Calculations on a Ga atom (bonded to 5 O; 3.57 Å from the defect) at interstitial H (charge -1; as H on metal; nearest metals Ga at 1.5 Å, Ga at 2.3 Å, Ga at 3.0 Å, Ga at 3.4 Å and Ga at 3.5 Å) in amorphous form of Ga<sub>2</sub>O<sub>3</sub> with HSE06 on r²SCAN geometries (remark: such values missed their lab check; a learned potential made the glass; usually not the lowest form at this charge; includes a lasting rearrangement of the glass) yield a quadrupole coupling C_Q of ⁷¹Ga of -11.5 MHz. With r²SCAN, we obtain for polar o-ZrO<sub>2</sub> with 3.12% of the cations replaced by Ba and 1.56% of the O sites left vacant as compensation (stress-free, one quasi-random Zr31BaO63 cell, uniform polarization reversal with the polar and spacer layers swapping roles) (remark: not checked against measurements) a switching barrier of 48.9 meV per formula unit, an energy of the reversed state relative to the start, with the dopants left in place of 25.9 meV per formula unit and a spontaneous polarization (half the charge switched along c) of 46.2 μC/cm².